First-principles data

## Sb4S2SeTe3 [Cm], sheet, 1 layer
r2SCAN+D3(BJ) results
avg. NN distance r_NN: 2.774 Å
height difference Δz between the highest and lowest atoms: 7.222 Å
a: 4.072 Å
lattice parameter b: 7.177 Å

## Ba3Si2As4 [C2/c], Pb substitutional on As (PbAs) (next to 2 Si), 1 of 16 replaced
HSE results
calculated largest E_g near the Fermi energy: 1.005 eV
calculated gap between the highest occupied and lowest unoccupied levels: 1.005 eV
net spin magnetic moment per cell: 1 μ_B
largest local magnetic moment (spin contribution): 0.220 μ_B

## NaMn3O6 (010) [C2/m], film 12.6 angstroms in thickness
r2SCAN+rVV10 results
remark: doubtful: it includes the strain energy of another functional's geometry
surface energy γ: 1.11 J/m2

## La3Cr2N6 (101) [I4/mmm], film 3.7 angstroms in thickness
HISS results
remark: doubtful
total magnetic moment per atom: 0.27 μB/atom

## Mg5Hf3 [P4/mmm], (110) surface, 4.4 Å film
WC results
DOS within ~0.2 eV of E_F: 0.759 states/eV per atom

## LaZnSi [P-6m2], Ag substituting for Zn, 1 in 8
OFR2 results
DOS within ~0.4 eV of E_F: 0.624 states/eV per atom

## Mn2Cr3GaS8 [R-3m], Fe substituting for Mn, 1 in 4
GAM results
net spin magnetic moment per cell: 1 μ_B
largest local magnetic moment (spin contribution): 4.335 μ_B

## TiNi6Ge [P4/mmm]
LDA results
DOS within ~0.4 eV of E_F: 0.601 states/eV per atom

## Cd3Zn2Se3S2 [Cm]
HSE results
average nearest-neighbor distance around S (CN = 4): 2.472 Å

## Sc2AsSb [C2/m]
SOGGA11 results
DOS within ~0.4 eV of E_F: 0.211 states/eV per atom

## CsRbK2Pt2Te4 [C2]
r²SCAN results
bulk modulus B_0: 24 GPa

## SrPF [Cmcm]
r2SCAN+D3(BJ) results
calculated band-gap energy: 0.00 eV

## FeCoSi [P-62m]
r2SCAN+rVV10 results
DOS within ~0.4 eV of E_F: 0.494 states/eV per atom
spin polarisation near the Fermi level: -58.36 %
largest local magnetic moment (spin contribution): 2.601 μ_B

## NiTeO [P4/nmm]
r2SCAN+SOC results
DOS within ~0.4 eV of E_F: 0.732 states/eV per atom

## Pt3Cu5 [Cmmm]
r2SCAN+rVV10+SOC results
DOS within ~0.4 eV of E_F: 0.655 states/eV per atom

## TiVGe (001) [I4/mmm], film 13.8 angstroms in thickness
HSE results
remark: doubtful: it includes the strain energy of another functional's geometry
surface energy γ: 1.78 J/m2